Crystal  Space group  System  Method  Result
rhombohedral perovskite BiAlO3  -  pressure: 10 GPa  PBE  calculated smallest direct gap 2.675 eV
SbFeO2F2  C2/c  +2% (100) biaxial strain, out-of-plane dimension fixed  SevenNet-0 (machine-learned potential)  energy difference ΔE with respect to the unstrained lattice 4.390 meV/atom; average in-plane normal stress (+ tensile, − compressive) 2.442 GPa
H2TaNbO6  R-3  -  r2SCAN  E_f -2.10 eV atom⁻¹
indium scandium nitride (In3ScN4)  P3m1  -  LDA  me* 0.11 m₀